Computed values

Ti4AlN3 MAX phase
functional: r2SCAN
formation energy: -1.67 eV per atom

CaAg2PbSSe3 [P1], external pressure of 1.5 GPa
functional: PBEsol
density of states within about 0.2 eV of the Fermi level: 0.475 states/eV per atom